Simulation summary

crystal	case	functional	remark	result
clean Ru(0001)	reaction Ru(EtCp)2 → C14H17Ru* + H* (by C-H scission; Ru(EtCp)2 = bis(ethylcyclopentadienyl)ruthenium) at a full inhibitor layer of acetone (bound by acetone → C3H5O* + ½ H2; 4.4 per nm²), surface cell area 1.57 nm²	rev-vdW-DF2//r²SCAN+rVV10	not checked against measurements; the inhibitors move aside, over an unknown barrier	ΔEr for forming the adsorbed products from the non-interacting reactants 0.92 eV
bare W(110)	reaction SiH3(NSi2H6) → SiH2(NSi2H6)* + H* at a full inhibitor layer of aniline (bound by aniline → C6H6N* + ½ H2; 2.7 per nm²), 1.48 nm² cell	r²SCAN+rVV10	the inhibitors move aside, over an unknown barrier	dTS(Si–H), reacting atoms 2.22 Å; dTS(Si–W), reacting atoms 2.48 Å; dTS(H–W), reacting atoms 1.77 Å